First-principles data

HSE06 + a hydrogenic model with r2SCAN's band mass predicts that the Pt_i defect in cubic SrTiO3 (remark: a lower state may be missing; spin-orbit coupling matters here, and is left out; less sure for a partly filled d or f shell; the host's gap is unsure; this method missed its lab check) has an E(+/2+) - E_VBM of 3.33 eV and an E_CBM - E(+/2+) of 0.00 eV.
HSE gives Zn on Si's site in 3C-SiC [F-43m] (net spin 2 μB at charge 0 and 1 μB at charge -1) an E(−/0) - E_VBM of 0.80 eV and an E_CBM - E(−/0) of 1.43 eV.
HISS predicts that a F_O-Va_O pair in α-quartz SiO2 [P3_221] (M_tot = 0 μ_B at q = +3, M_tot = 1 μ_B at q = +2, metastable state at q = +3) (remark: one charge is never the lowest (negative U); the pair isn't bound at some charges; an unsure charge correction; this method missed its lab check) has an E(2+/3+) - E_VBM of 1.69 eV and an E_CBM - E(2+/3+) of 7.29 eV.
DD-RSH-CAM predicts that the Fe_i defect in gamma-InSe [R3m] (remark: a lower state may be missing; less sure for a partly filled d or f shell; a charge may not be stable; this method missed its lab check) has an E(+/2+) - E_VBM of 1.20 eV, an E_CBM - E(+/2+) of 0.25 eV, an E(0/+) - E_VBM of 1.35 eV and an E_CBM - E(0/+) of 0.10 eV.
r2SCAN with HSE06 band edges predicts that the Au_Si defect in orthorhombic Si2CN4 [Aea2] (remark: spin-orbit coupling matters here, and is left out; less sure for a partly filled d or f shell; an unsure finite-size correction; the host's gap may be too narrow) has an E(3−/2−) - E_VBM of 3.98 eV and an E_CBM - E(3−/2−) of 1.79 eV.
r2SCAN with HSE06 band edges predicts that the Ni_i defect in orthorhombic ordered Mg0.5Zn0.5O [Pmc2_1] (atomically ordered alloy) (remark: a lower state may be missing; less sure for a partly filled d or f shell; the host's gap may be too narrow) has an E(0/+) - E_VBM of 2.96 eV and an E_CBM - E(0/+) of 0.91 eV.
r²SCAN gives a F_O-Va_O pair in α-Al2O3 (M_tot = 0 μ_B at q = +3, M_tot = 1 μ_B at q = +2, metastable state at q = +3) (remark: the pair isn't bound at some charges; this method missed its lab check) an E(2+/3+) - E_VBM of 2.18 eV and an E_CBM - E(2+/3+) of 4.97 eV.
DD-RSH-CAM predicts that the Mn_i defect in tetragonal ordered AlSb0.5As0.5 [P-4m2] (atomically ordered alloy) (remark: a lower state may be missing; spin-orbit coupling matters here, and is left out; may be too deep; less sure for a partly filled d or f shell; a less sure level; this method missed its lab check) has an E(+/2+) - E_VBM of 0.93 eV and an E_CBM - E(+/2+) of 0.49 eV.
DD-r2SCAN predicts that Mg on Sn's site in rutile SnO2 [P42/mnm] (net spin 3 μB at charge +1 and 2 μB at charge 0) (remark: the same atoms are lower as another defect; the spin is unsure) has an E(0/+) - E_VBM of 1.10 eV and an E_CBM - E(0/+) of 2.89 eV.
DD-PBE0 on r2SCAN geometries predicts that an extra Pt atom in organosilicate glass (SiCOH) with CH2 as a quarter of its bridges (mean over cells' lowest sites) (remark: not checked against measurements; the glass is a bond-switching model) has an E(+/2+) - E_VBM of 2.07 eV, an E(0/+) - E_VBM of 2.58 eV and an E(−/0) - E_VBM of 6.62 eV.
G0W0@r2SCAN + r2SCAN+rVV10 relaxation energies predicts that K on Ga's site in zinc-blende GaSb [F-43m] (remark: an unsure finite-size correction; spin-orbit coupling matters here, and is left out; a charge may not be stable; not converged with the cell's size; not checked against measurements) has an E(−/0) - E_VBM of 0.48 eV and an E(2−/−) - E_VBM of 0.41 eV.
HSE06 on r2SCAN geometries predicts that one extra Mn atom in organosilicate glass (SiCOH) with a 1:1 methyl:Si ratio (ground-state site in each structural model, averaged over models) (remark: not checked against measurements; the glass is a bond-switching model) has an E(+/2+) - E_VBM of 3.17 eV and an E(0/+) - E_VBM of 3.48 eV.